DFT results

Compound; Symmetry; Case; Theory; Remark; Result; expt.
InPd2Sr2; C2/c, monoclinic; -; SCAN; doubtful: it includes the strain energy of another functional's geometry; energy of formation -0.76 eV/atom; -
AsBeGeP; R3m, rhombohedral; (11-20) surface, 5.7 Å film; DFT (LDA); -; work function 5.59 eV; -
Hf3NbO8; Pmm2, orthorhombic; -; DFT-PBE; doubtful; density of states within about 0.4 eV of the Fermi level 0.303 states/eV per atom; -
CdS3Se3Zn5; P3m1, trigonal; -; HSE06@PBE; -; "calculated widest gap near the Fermi level 1.712 eV; calculated gap between filled and empty levels 1.712 eV"; -
alpha-cristobalite silica; -; (100) surface, 12.7 Å film; optB86b-vdW; -; ionization energy 7.38 eV; SiO2 (amorphous): ionisation energy = 9.4 eV
titanium dioxide-II; -; (001) surface, 9.8 Å film; DFT-r2SCAN; -; "mean distance to the nearest neighbour 1.837 Å; distance between the film's outermost nuclei 8.950 Å; shortest distance between two atoms 1.815 Å"; -
h-magnesium oxide; P63/mmc, hexagonal; (11-20) surface, 10.5 Å film; DFT-PBE; doubtful: it includes the strain energy of another functional's geometry; surface energy 1.12 J/m2; MgO (Fm-3m): mean surface energy = 1 J/m² (298 K, in vacuum)
ordered W0.5Mo0.5SeTe; P-6m2, hexagonal; -; HSE06@PBE; -; "calculated widest gap near the Fermi level 1.234 eV; calculated gap between filled and empty levels 1.234 eV"; -
Hf2CSi; Pmn21; (100) surface, 8.0 Å film; DFT-r2SCAN; -; density of states within about 0.2 eV of the Fermi level 0.495 states/eV per atom; -
ordered Hf0.75Zr0.25O2; Pmm2, orthorhombic; N_O center (site 3 of 6), 3.12% N; DFT-PBEsol; -; "net spin moment of the cell 1 μB; largest spin moment on one atom 0.438 μB"; -
ordered In0.5Ga0.5S0.5Se0.5; -; two-dimensional structure; HSE06@PBE; doubtful; ionization energy 6.28 eV; -
HfVSi; P4/nmm; -; DFT-r2SCAN; -; "lattice constant a 3.645 Å; lattice constant c 7.144 Å; density 9.010 g/cm³; mean distance to the nearest neighbour 2.592 Å; shortest distance between two atoms 2.537 Å"; a = 3.662, c = 7.135 Å (PbFCl type)
S4SnTi; P-3m1, trigonal; N_S center (next to 3 Ti), under -0.8% of biaxial strain in the (0001) plane, 1 in 16; DFT-HSE06; -; "calculated widest gap near the Fermi level 0.652 eV; calculated gap between filled and empty levels 0.409 eV; net spin moment of the cell 1 μB; largest spin moment on one atom 0.334 μB"; -
K6O7Si2; P21/c, monoclinic; neutral H_i center, 30-atom cell, from the pure elements; PET-OMat-S (machine-learned potential); -; defect formation energy 1.48 eV; -
FeGa2Pt; P4/mmm, tetragonal; -; DFT-PBEsol; without LO-TO splitting; top optical phonon 260 cm-1; -
BaS3Ta; P63/mmc, hexagonal; -; DFT-PBE; doubtful: it includes the strain energy of another functional's geometry; energy of formation -1.62 eV/atom; -
Na2HgO2; I4/mmm; (100) surface, 6.9 Å film; HSE06@PBE; -; electron affinity 2.10 eV; -
BiBr6Sb; R3, rhombohedral; Si_Bi center, 1 in 4; DFT (LDA); doubtful: it includes the strain energy of another functional's geometry; substitution energy 1.11 eV; -
AlSb; R-3m; sheet, 2 layers; optB88-vdW; -; work function 4.73 eV; AlSb (zincblende, F-43m): work function = 4.86 eV
ordered Mo0.5W0.5Te2; P-6m2, hexagonal; -; HSE06@PBE; doubtful: the step to a band edge, which was taken from another method's bands, may not hold here; "calculated widest gap near the Fermi level 1.149 eV; calculated gap between filled and empty levels 1.149 eV"; -
Al2Cd2InO8Sc; Pm, monoclinic; -; DFT-PBE; -; mean electron mass 0.30 m_e; -
ordered Al0.25In0.25Ga0.5Sb0.5As0.5; Pm, monoclinic; -; DFT-HSE06; doubtful: it includes the strain energy of another functional's geometry; energy of mixing from AlInGa2Sb4 and AlInGa2As4 in the Pm structure 27.61 meV/atom; -
AlCdInO4; R3m, rhombohedral; (11-20) surface, 5.0 Å film; SevenNet-l3i5 (machine-learned potential); -; surface energy 0.93 J/m2; -
Pb6S5Se; C2/m, monoclinic; -; DFT-PBE; -; "lattice constant a 7.401 Å; lattice constant b 12.82 Å; lattice constant c 7.402 Å; β of the conventional cell 109.5 °"; -